Simulation summary

According to DD-RSH-CAM, an Y-for-Mg substitution (YMg) in ordered Mg$_{0.75}$Cd$_{0.25}$Te in #215 (an ordered alloy) has a shortest Y–Te separation, defect charge +1 of 2.94 Å, a displacement of Y from the lattice site in charge state +1 of 0.02 Å, a shortest Y–Te separation, defect charge -1 of 2.96 Å and a displacement of Y from the lattice site in charge state -1 of 0.35 Å.